r2SCAN+D3(BJ) run on TaNbO₂I₆ (Cm) finished: mean nearest-neighbour (NN) distance of niobium for a coordination number of 2 = 1.935 Å, mean nearest-neighbour (NN) distance of tantalum for a coordination number of 2 = 1.935 Å